DFT results

F₂ on θ-TaN(0001) carrying a complete NH overlayer in the lattice sites of the next N layer, coverage 1.12 per nm², reacted: split into 2 × F (on Ta), 1 F-F bond opened; r2SCAN+rVV10 (remark: an idealized termination); length of the shortest adsorbate-to-surface F-Ta bond: 1.92 Å